Calculated properties

titanium platinum silicide TiPtSi$_2$ (space group Pmmm, orthorhombic) by PBEsol → formation energy from the elements -0.65 eV per atom
lead ruthenium selenide PbRuSe$_4$ (space group Cmmm, orthorhombic) by PBEsol (remark: doubtful: it includes the strain energy of another functional's geometry) → formation energy from the elements 0.09 eV per atom